2L MoS2 (3R, AbA/BcB), 0.5 GPa out-of-plane compression, bottom-to-top site notation, anions capitalized; rev-vdW-DF2 with spin-orbit coupling (remark: not checked against measurements); valence band maximum relative to the vacuum above (at Γ): -5.693 eV; share of the valence band maximum on layer 1 from the bottom: 46 %; share of the valence band maximum on layer 2 from the bottom: 54 %; conduction band minimum relative to the vacuum above (at 0.53 of the way from Γ to K): -4.507 eV; share of the conduction band minimum on layer 1 from the bottom: 63 %; share of the conduction band minimum on layer 2 from the bottom: 37 %
a 5-layer stack of WS2 in AbA BcB CaC BcB AbA stacking, sites lettered from the bottom, anions in capitals; optB86b-vdW (remark: not checked against measurements); valence band maximum relative to the vacuum above: -5.248 eV; conduction band minimum relative to the vacuum above: -4.142 eV
a 5-layer stack of WSe2 in AbA BcB CaC AbA CaC stacking, sites lettered from the bottom, anions in capitals; HSE06 on r2SCAN+rVV10 geometries (remark: not checked against measurements); valence band maximum relative to the vacuum above (at Γ): -5.235 eV; share of the valence band maximum on layer 1 from the bottom: 2 %; share of the valence band maximum on layer 2 from the bottom: 13 %; share of the valence band maximum on layer 3 from the bottom: 36 %; share of the valence band maximum on layer 4 from the bottom: 40 %; share of the valence band maximum on layer 5 from the bottom: 10 %
a 4-layer stack of BN in Ab Ca Ac Cb stacking, sites lettered from the bottom, anions in capitals; HSE06 on r2SCAN+rVV10 geometries (remark: not checked against measurements); valence band maximum relative to the vacuum above (at 0.93 of the way from Γ to K): -6.529 eV; share of the valence band maximum on layer 1 from the bottom: 6 %; share of the valence band maximum on layer 2 from the bottom: 44 %; share of the valence band maximum on layer 3 from the bottom: 44 %; share of the valence band maximum on layer 4 from the bottom: 6 %; conduction band minimum relative to the vacuum above (at M): -0.861 eV
a stack of α-In2Se3 (fourfold side down), α-In2Se3 (fourfold side down) and α-In2Se3 (fourfold side up) (bottom to top) in AbBcA BaAcB AcBbA stacking, sites lettered from the bottom, anions in capitals; rev-vdW-DF2 (remark: not checked against measurements; rough, as the gap is nearly or fully closed); valence band maximum relative to the vacuum above: -5.180 eV; conduction band minimum relative to the vacuum above: -5.285 eV
bilayer van der Waals heterostructure of MoSe2 on WSe2 with parallel alignment and AbA BcB stacking order, registry given bottom first, anions in caps, strained to a shared lattice constant a; LDA (remark: not checked against measurements); valence band maximum relative to the vacuum above: -5.318 eV; conduction band minimum relative to the vacuum above: -4.116 eV
4-layer stack of H-MoTe2 in AbA CaC BcB CbC stacking, bottom-up stacking notation, uppercase anions; LDA (remark: not checked against measurements); valence band maximum relative to the vacuum above: -4.936 eV; conduction band minimum relative to the vacuum above: -4.185 eV
antiparallel bilayer HfSe2 with AbC AcB stacking, bottom-up stacking notation, uppercase anions; HSE06 on r2SCAN+rVV10 geometries (remark: not checked against measurements); valence band maximum relative to the vacuum above (at Γ): -6.034 eV; share of the valence band maximum on layer 1 from the bottom: 74 %; share of the valence band maximum on layer 2 from the bottom: 26 %; conduction band minimum relative to the vacuum above (at M): -4.816 eV; share of the conduction band minimum on layer 1 from the bottom: 8 %; share of the conduction band minimum on layer 2 from the bottom: 92 %